First-principles data

r2SCAN-D4//ωB97X-D3(BJ) run on gaseous NtBu, name: tert-butylnitrene (remark: not checked against measurements) finished: IE_v = 9.96 eV, IP_ad (cation rearranges during geometry optimization) = 5.90 eV, electron affinity (vertical) = 0.10 eV, anion vertical detachment energy = 0.34 eV
ωB97M-V//ωB97X-D3(BJ) run on gaseous MoHF4, name: tetrafluorohydridomolybdenum (remark: not checked against measurements) finished: IE_v = 10.42 eV, electron affinity (vertical) = 2.16 eV, electron affinity (adiabatic) = 3.21 eV, anion vertical detachment energy = 3.84 eV
CCSD(T)//ωB97X-D3(BJ) run on gaseous CuBr2, name: copper dibromide finished: IE_v = 10.00 eV
PBE0-D3(BJ)//ωB97X-D3(BJ) run on gaseous Ru(acac)2(CO), name: bis(acetylacetonato)(carbonyl)ruthenium (remark: not checked against measurements) finished: IE_v = 7.08 eV, adiabatic IP = 6.78 eV, electron affinity (adiabatic) = 1.04 eV, anion vertical detachment energy = 1.98 eV
ωB97M-V//ωB97X-D3(BJ) run on gaseous GaMe2(NiPr2), name: (diisopropylamido)dimethylgallium finished: IE_v = 7.61 eV
PBE0-D3(BJ)//ωB97X-D3(BJ) run on gaseous SbHF2, name: difluorohydridoantimony (remark: not checked against measurements) finished: IE_v = 10.80 eV, IP_ad (cation rearranges during geometry optimization) = 9.24 eV, electron affinity (adiabatic) = 1.14 eV, anion vertical detachment energy = 2.87 eV
r2SCAN-D4//ωB97X-D3(BJ) run on gaseous ZnH(NHtBu), name: (tert-butylamido)hydridozinc (remark: not checked against measurements) finished: IE_v = 7.85 eV, adiabatic IP = 7.67 eV
ωB97M-V//ωB97X-D3(BJ) run on gaseous GeH2(OMe), name: dihydrido(methoxo)germanium (remark: not checked against measurements) finished: IE_v = 8.28 eV, adiabatic IP = 7.25 eV, electron affinity (vertical) = 1.03 eV, electron affinity (adiabatic) = 1.86 eV, anion vertical detachment energy = 2.55 eV
CCSD(T)//ωB97X-D3(BJ) run on gaseous SiMe(NMe2)2, name: bis(dimethylamido)(methyl)silicon (remark: not checked against measurements) finished: IE_v = 6.33 eV, adiabatic IP = 5.09 eV, electron affinity (vertical) = 0.23 eV, electron affinity (adiabatic) = 0.99 eV, anion vertical detachment energy = 1.59 eV
r2SCAN-D4//ωB97X-D3(BJ) run on gaseous Ru(NH2), name: amidoruthenium (remark: not checked against measurements) finished: IE_v = 7.24 eV, adiabatic IP = 7.26 eV, electron affinity (vertical) = 0.78 eV
PBE0-D3(BJ)//ωB97X-D3(BJ) run on gaseous SiF3(OSiH3), name: trifluoro(siloxy)silane (remark: not checked against measurements) finished: IE_v = 12.03 eV, adiabatic IP = 11.05 eV
r2SCAN-D4//ωB97X-D3(BJ) run on gaseous Ru(EtCp)(dmpd), name: (2,4-dimethylpentadienyl)(ethylcyclopentadienyl)ruthenium (DER) (remark: not checked against measurements) finished: IE_v = 6.88 eV, adiabatic IP = 6.43 eV